{"formula": "La3Ir2Si2", "sg": "Cmcm", "xc": "r2SCAN meta-GGA", "K0 [GPa]": 97}
{"formula": "orthorhombic Zn3PdRh2", "sg": "Cmmm", "xc": "r2SCAN meta-GGA", "electric field gradient Vzz at Rh [×10²¹ V/m²]": -0.91, "η of the EFG at Rh": 0.04, "electric field gradient Vzz at Pd [×10²¹ V/m²]": 1.84, "η of the EFG at Pd": 0.73, "Pd NQCC (absolute value) [MHz]": 29.3, "highest-frequency Pd NQR line [MHz]": 8.11}
{"formula": "monoclinic TaP2", "sg": "C2/m", "xc": "r2SCAN meta-GGA", "N(EF) including spin-orbit coupling [per eV per atom]": 0.05, "E_coh (SOC) [eV atom⁻¹]": 5.51}
{"formula": "tetragonal RuNiGe4", "sg": "I4/mcm", "xc": "r2SCAN meta-GGA", "C_abs/V of a small sphere in water (400–700 nm) [μm²/μm³]": 12, "C_abs/V of a small sphere in water (700–1350 nm) [μm²/μm³]": 5.9}
{"formula": "rhombohedral NiSr", "sg": "R-3m", "xc": "r2SCAN+rVV10", "average QTAIM atomic volume of Sr [Å3]": 33.8, "average QTAIM atomic volume of Ni [Å3]": 22.5}
{"formula": "Li3Ir2Ga3", "sg": "R3m", "case": "193Ir Mössbauer spectrum", "xc": "r2SCAN meta-GGA", "⟨δ⟩ relative to Ir metal [mm/s]": 0.63}
{"formula": "Tl2Ba2AgO6", "sg": "C2/m", "xc": "r2SCAN meta-GGA", "NN Tl–O separation [Å]": 1.99, "NN Ag–O separation [Å]": 2.04, "NN Ba–O separation [Å]": 2.78}
{"formula": "orthorhombic N2H6AsF5", "sg": "Ama2", "xc": "r2SCAN+rVV10", "electric field gradient Vzz at As [×10²¹ V/m²]": -27.1, "η of the EFG at As": 0.07, "As NQCC (absolute value) [MHz]": 204, "highest-frequency As NQR line [MHz]": 102, "electric field gradient Vzz at N [×10²¹ V/m²]": 8.75, "η of the EFG at N": 0.07}
{"formula": "FrZnAmSe3", "sg": "Cmcm", "xc": "r2SCAN+rVV10", "density of states at the Fermi level [per eV per atom]": 0.38}
{"formula": "hexagonal RbCaCO3F", "sg": "P-62m", "xc": "r2SCAN meta-GGA", "electric field gradient Vzz at Rb [×10²¹ V/m²]": 2.60, "η of the EFG at Rb": 0.80, "Rb NQCC (absolute value) [MHz]": 8.40, "highest-frequency Rb NQR line [MHz]": 4.63, "electric field gradient Vzz at Ca [×10²¹ V/m²]": -1.86, "η of the EFG at Ca": 0.38}
{"formula": "alpha-MoMnO4", "xc": "r2SCAN+U", "pressure derivative of the band gap [meV/GPa]": -80.4, "calculated volumetric deformation potential of the energy gap [eV]": 6.86, "calculated V(∂Eg^dir/∂V) [eV]": 6.58, "log-log slope of magnetic moment versus volume": 0.11, "bulk modulus [GPa]": 85.4}
{"formula": "tetragonal Sn2Ni9Mn", "sg": "P4/mmm", "xc": "r2SCAN meta-GGA", "remark": "metallic, and in good metals electrons carry most of the heat", "B/G": 2.13, "longitudinal speed of sound [km/s]": 5.64, "transverse sound velocity [km/s]": 3.03, "vm [km/s]": 3.38, "Debye temperature [K]": 438, "minimum lattice thermal conductivity [W m⁻¹ K⁻¹]": 1.2}